First-principles data

Within GGA-PBEsol, GdGeO (C2/m) is found to have a compression modulus of 101 GPa. Within SevenNet-l3i5 (machine-learned potential), PtBa2O4 (Pbam) is found to have a lowest zone-centre optic mode frequency (negative when imaginary) of 50.11 cm⁻¹. Within optB86b-vdW, AcLaTl2S4 (P2/m) (remark: doubtful: it includes the strain energy of another functional's geometry) is found to have a formation energy from the elements of -1.64 eV/atom. AuLiH2 (R-3m) (uniaxial strain ∥ [0001]: -1.5%) was studied in GGA-PBEsol, where its volume equals 10.0 A^3/atom.